First-principles data

We ran LAK on r2SCAN geometries on an In atom (bonded to 6 O at 2.08 to 2.26 Å) in a-InGaZnO (In:Ga:Zn = 10:1:1) (defect-free, melt-quenched sample 5) (remark: such values missed their lab check, which had only other elements; a learned potential made the glass) and found that its C_Q(¹¹⁵In) is -184 MHz.
When Au substituting for Cd in cubic Mg$_3$CdTe$_4$ in P$\bar{4}$3m (atomically ordered alloy, each species in equilibrium with its pure elemental phase) is calculated with rev-vdW-DF2 with HSE06 band edges (remark: not checked against measurements), the defect formation enthalpy with the Fermi energy at midgap is 1.50 eV and the most stable charge state with the Fermi level at midgap is -1 e.
We ran r2SCAN+rVV10//rev-vdW-DF2 on the surface step Rh(CH$_2$CHCH$_2$)(CO)$_2$(ads) → Rh(CH$_2$CHCH$_2$)(CO)(ads) + CO(ads) on Al/Rh-terminated RhAl(110) with a preadsorbed CH$_3$ coverage of 5.9 nm⁻² (lateral cell area: 1.01 nm²) (remark: the same calculation in rev-vdW-DF2 missed its lab check on clean surfaces' barriers; the saddle has no imaginary mode on a rigid slab) and found that its activation energy (E$_a$) relative to the adsorbed reactant state is 0.36 eV, its transition-state level on the energy profile, with the gas-phase reactant as zero is -2.31 eV and its ΔE$_{TS}$ relative to the clean surface (gas-phase reference for both) is 0.75 eV.
We ran TASK on missing O atom with N added, near the boundary of amorphous SiO$_2$ on amorphous InGaZnO$_4$ (within non-crystalline InGaZnO$_4$, 2.2 Å from interface no. 1) (remark: one site in one model; the glass itself may hold the carrier; the passivant doesn't stay bonded at the defect; includes a wider rearrangement of the stack; an unsure charge correction; the same calculation in HSE06 missed its lab check) and found that its defect level (+5/+2) above E$_V$ of a-InGaZnO$_4$ is 0.69 eV.
When the O_3≡Ge• center near the Ge(001)/nitrided GeO$_2$ interface (5.1 Å into the amorphous GeO2 from interface 1, total charge 0, reaction: Ge• + HCl → Ge-Cl + H) is calculated with HSE06 + transition-state theory with a kT/h prefactor (remark: one path at one site in one model; the released atom ends up bonded, not free; not checked against measurements), the log10(k$_{forward}$ [s⁻¹]), ZPE included, at 125 °C is 3.4, the log10(k$_{forward}$ [s⁻¹]), ZPE included, at 400 °C is 7.5, the log10 of the backward rate constant in s⁻¹, including ZPE correction, at 125 °C is -0.2 and the log10 of the backward rate constant in s⁻¹, including ZPE correction, at 400 °C is 5.4.
We ran r2SCAN on HSE06 geometries on the complex formed by Si on the Hf site and Y substituting for Hf in zircon-type hafnium orthosilicate (charge 0, spin 1/2, about Cs symmetry, nucleus: Si with 4 O at 1.59 to 1.70 Å, 1.7 Å from the atom with the most spin) (remark: a lower, rearranged state exists; the isotropic part lacks core polarization) and found that its A$_{iso}$(²⁹Si) is 30.4 MHz and its anisotropic part b of the silicon-29 hyperfine interaction (where A∥ = a + 2b) is -0.87 MHz.
We ran PBEsol on HSE06 geometries on Tc substituting for Si in low quartz (silicon dioxide) (charge 0, spin 1/2, about C2 symmetry, nucleus: Tc with 4 O at 1.85 to 1.86 Å, part of the defect and with the most spin) (remark: the ground state is unsure) and found that its net unpaired spin inside the atomic Voronoi polyhedron is 0.707 electrons.
When the ligand transfer F* + HBr → Br* + HF, which hands Br to a top Al atom (originally bonded to 6 F) on alpha-AlF$_3$ (01$\bar{1}$2), 6-fold coordinated site (A = 1.92 nm² per surface cell) is calculated with transition-state theory on rev-vdW-DF2//r2SCAN+rVV10 (remark: r2SCAN+rVV10 missed its lab check on barriers; a higher saddle may lie on the way; a lower path may exist; the products lie above the transition state), the log10 r (r in s⁻¹ per free site) from the gas phase at 1 Torr, 150 °C is -3.2, the log10 r (r in s⁻¹ per free site) from the gas phase at 1 Torr, 250 °C is -2.2, the log10 r (r in s⁻¹ per free site) from the gas phase at 1 Torr, 350 °C is -1.5, the log10 of the kinetic constant in s⁻¹ for the adsorbed molecule passing over the barrier at 150 °C is -1.8, the log10 of the kinetic constant in s⁻¹ for the adsorbed molecule passing over the barrier at 250 °C is 1.1 and the log10 of the kinetic constant in s⁻¹ for the adsorbed molecule passing over the barrier at 350 °C is 3.0.
When GaSb:Zn (F-43m, N_Zn = 2.7×10²⁰ cm⁻³, 1.56% of Ga sites) (non-SOC calculation, ordered array of charge-neutral dopants, undoped r2SCAN+rVV10 cell parameters) is calculated with LAK on r2SCAN geometries (remark: not checked against measurements), the v$_{doped}$/v$_{undoped}$ (band velocity at the Fermi surface, supercell folding corrected) is 0.99, the spectral weight of the unfolded band at the Fermi surface is 97 %, the Zn character of the band at the Fermi surface is 0.9 % and the site-projected band weight at the Fermi surface (replaced atom, before doping) is 0.4 %.
We ran r2SCAN-D4//ωB97X-D3(BJ) on the isolated-molecule (gas-phase) reaction Nb(N(CH$_3$)$_2$)5 + H$_2$O$_2$ → Nb(N(CH$_3$)$_2$)4(OOH) + HN(CH$_3$)$_2$ (remark: the same calculation in ωB97M-V missed its lab check on activation energies; part of the path wasn't followed, so the barrier may be higher) and found that its ΔH‡ (298 K, singlet path, vs. separated reactants) is -44.5 kJ mol⁻¹.
We ran r2SCAN on r2SCAN+rVV10 geometries on one Kr atom in a-Nb$_2$O$_5$ (at one cell's bottleneck, in a ring of 6 Nb and 6 O atoms, centred 2.06 Å from the nearest atom of the undisturbed glass, closest contact Kr to O 2.77 Å) (remark: not checked against measurements; a learned potential made the glass; bonds of the glass change) and found that its permeation activation energy E$_P$ (maximum along the most favorable pathway through the glass, measured from the free gas) is 1.65 eV and its activation energy for diffusion, from the most stable site to the top of the easiest path through the glass is 1.64 eV.
We ran r2SCAN on r2SCAN+rVV10 geometries on intact adsorbed hexafluorobutadiene on p(2×2) asymmetric-dimer phase of clean Si$_{0.5}$Ge$_{0.5}$(100) (surface concentration Γ = 0.82 nm⁻²) (remark: one random arrangement of the alloy) and found that its adsorbate-induced vacuum level shift relative to the adsorbate-free surface is 0.55 eV.
When the complex formed by Si substituting for Al and an Al-site vacancy in aluminum nitride (AlN) (charge +1, spin 3/2, about C1 symmetry, nucleus: Al with 4 N at 1.87 to 1.89 Å, 4.64 Å from the atom with the most spin) is calculated with hybrid DFT (HSE06) (remark: the ground state is unsure), the e²qQ/h of ²⁷Al is 3.63 MHz, the asymmetry of the EFG tensor is 0.28, the net unpaired spin inside the atomic Voronoi polyhedron is 0.000 electrons, the s-projected spin magnetization within the atom's PAW sphere is -0.003 electrons, the atomic p spin population ρ$_p$ (PAW sphere) is -0.005 electrons and the d-orbital spin population in the atom's PAW sphere is 0.004 electrons.
We ran r2SCAN with semicore states on an O atom (bonded to 2 Ga and 1 Zn at 1.85 to 1.99 Å) in a-GaZnO (Ga:Zn = 2:1) (defect-free, melt-quenched sample 5) (remark: such values missed their lab check; a learned potential made the glass) and found that its ¹⁷O NMR quadrupolar coupling parameter C_Q is 5.80 MHz.
When the RuAl(110)-supported Al_3 cluster (bare support) (most stable structure located, not reacted with the substrate) is calculated with DFT (PBEsol) (remark: the same calculation in r2SCAN+rVV10 missed its lab check), the per-atom dissociation energy of the supported cluster into isolated adatoms is 0.01 eV, the ΔE for detaching one adatom to infinite separation on the surface is 0.01 eV, the E/atom above the bulk metal is -0.79 eV and the E$_b$ = (E$_{slab}$ + n E$_{atom}$ − E$_{cluster}$/slab)/n is 4.60 eV.
When hexagonal palladium silicide (Pd$_2$Si) in P$\bar{6}$2m (Fe$_2$P-type phase, under pure shear stress on (01$\bar{1}$0) along [0001]) is calculated with DFT (r2SCAN) (remark: past the first instability in r2SCAN), the Pd–Pd distance for the most elongated Pd–Pd neighbor pair under 10.5% shear strain is 2.990 Å, the Pd–Pd distance for the most elongated Pd–Pd neighbor pair under 14% shear strain is 3.074 Å, the Pd–Pd distance for the most elongated Pd–Pd neighbor pair under 15.8% shear strain is 3.147 Å, the Pd–Pd distance for the most elongated Pd–Pd neighbor pair under 16.7% shear strain is 3.195 Å, the Pd–Pd distance for the most elongated Pd–Pd neighbor pair under 17.5% shear strain is 3.242 Å and the Pd–Pd distance for the most elongated Pd–Pd neighbor pair under 17.9% shear strain is 3.374 Å.
When a shorted capacitor of wurtzite Al0.67Sc0.33N (0001) between Ti-ended TiN(111) electrodes (8 cation planes thick, ordered alloy with zigzag chains of the rarer cation, rock-salt TiN strained to fit the film, abrupt single-domain model, with 1/3 N removed and 1/3 O added for each outermost cation at its top interface, polarized toward the top interface, planes counted from the interface that the polarization points away from) is calculated with r2SCAN+rVV10 (remark: not checked against measurements; the electrode is strained by up to 5.6%), the cation–anion polar displacement along the film normal in cation plane 7 is 0.50 Å.
When the reaction AlMe3 → AlMe2* + Me* (dissociative adsorption) on unpassivated InAs(110) surface (lateral cell area of 1.57 nm²) is calculated with transition-state theory on ωB97M-V//r2SCAN+rVV10 (remark: r2SCAN+rVV10 missed its lab check on barriers), the log10[k(100 °C)/s⁻¹], starting from the adsorbed state is 7.1, the log10[k(200 °C)/s⁻¹], starting from the adsorbed state is 8.4, the log10[k(300 °C)/s⁻¹], starting from the adsorbed state is 9.2 and the log10[k(400 °C)/s⁻¹], starting from the adsorbed state is 9.8.
We ran r2SCAN-D4//ωB97X-D3(BJ) on the product complex of the gas-phase ligand exchange MoH2(EtCp)2 + SiH2Cl2 → MoH(EtCp)2Cl + SiH3Cl (singlet state) (remark: not checked against measurements) and found that its enthalpy relative to the separated reactants at 298 K is 5.8 kJ mol⁻¹.
We ran G0W0@ωB97X-D3(BJ)//ωB97X-D3(BJ) on gaseous PH2(iPr) (name: isopropylphosphine) and found that its ionization energy of occupied level 1, counted from the highest, degenerate levels grouped is 9.5 eV, its ionization energy of occupied level 2, counted from the highest, degenerate levels grouped is 11.5 eV, its ionization energy of occupied level 3, counted from the highest, degenerate levels grouped is 12.3 eV, its ionization energy of occupied level 4, counted from the highest, degenerate levels grouped is 12.6 eV, its ionization energy of occupied level 5, counted from the highest, degenerate levels grouped is 13.2 eV and its ionization energy of occupied level 6, counted from the highest, degenerate levels grouped is 13.9 eV.
We ran rev-vdW-DF2//r2SCAN+rVV10 on the reaction TiCl3* → TiCl2* + Cl* (further dissociation; following TiCl4 → TiCl3* + Cl*; the grafted Ti is bonded to four Ta of the surface) on bare Ta(110) (1.23 nm² cell) (remark: not checked against measurements; its electronic state is in doubt) and found that its reaction barrier referenced to the starting point of the path is 0.03 eV, its activation energy for the back reaction is -0.03 eV and its energetic span of the reaction path (largest rise from any state to a later one) is 0.06 eV.
We ran HISS on Ni substituting for Y in C-type yttria (Y site, CN = 6 (O), d$_{avg}$ = 2.28 Å, M = 0 μB (q = +1), 1 μB (q = 0)) (remark: a lower electronic state was found; such values missed their lab check) and found that its vertical emission energy for radiative capture of an electron by the defect in charge state +1 is 3.64 eV.
When O$_2$ as a molecular interstitial in an amorphous oxide with cation composition In:Ga = 1:5 (void-adjacent site whose q = 0 configuration is triplet O$_2$ with neither O metal-bound) is calculated with HISS (remark: a learned potential made the glass; not checked against measurements, and a related check on crystals missed; one site in one model), the transition level (0/2-) below E$_c$ is 1.44 eV, the acceptor level (0/1-) below E$_c$ is 1.83 eV and the double acceptor level (1-/2-) below E$_c$ is 1.05 eV.
We ran PBEsol on r2SCAN geometries on Au substituting for Si in cubic trimolybdenum silicide (Mo$_3$Si) in Pm$\bar{3}$n (remark: not checked against measurements) and found that its defect formation energy of dissolved Au, chemical potentials fixed by bulk Au and bulk Si is 1.97 eV.